[rev-vdW-DF2//r2SCAN+rVV10] CO2 on an amorphous SiO2 surface with an Si-CH3 density of 4.1 nm⁻², coverage 0.69 per nm², reacted: C2H3O2 (with CH3 from the surface, on Si) (remark: not checked against measurements; one small patch, and a learned potential made the glass; other products may be lower): E_ads for reactive adsorption from the gas phase (negative if exothermic) = -0.67 eV
[HSE06-D3//r2SCAN+rVV10] SiH2I2 adsorbed on Si(100)-(2×1), with one Cl on each dimer atom, coverage 0.85 per nm², reacted: split into SiH2ClI (with Cl from the surface, unbound) and I (on Si), 1 I-Si bond opened (remark: not checked against measurements; other products may be lower): E_ads for reactive adsorption from the gas phase (negative if exothermic) = -0.65 eV